DFT results

r2SCAN run on am-InGaZnO₄, O atom (bonded to 2 In, 1 Ga and 1 Zn; 3.26 Å from the defect) at an O vacancy (charge +2; the missing O was bonded to 2 In and 1 Zn; nearest metals In at 1.9 Å, In at 2.3 Å, Zn at 2.4 Å, Ga at 3.4 Å and Ga at 3.5 Å) (remark: not checked against measurements; a learned potential made the glass; includes a lasting rearrangement of the glass; without the cell's charged background, about 0.2 eV higher per unit of positive charge; with the core hole its sign may differ) finished: initial-state O 1s core-level binding energy shift relative to the O average in the defect-free film = -0.25 eV, O 1s binding energy shift in the initial-state approximation, relative to the same atom without the defect = -0.19 eV